{"compound": "InAl2P3", "space_group": "Imm2, no. 44", "system": "(100) slab, 4.0 Å film", "method": "PBEsol", "surface formation energy [J m⁻²]": 0.72}
{"compound": "HfZr2CN2", "space_group": "Immm, no. 71", "system": "(001) slab, 9.8 Å film", "method": "vdW-DF-cx", "work function φ [eV]": 2.14}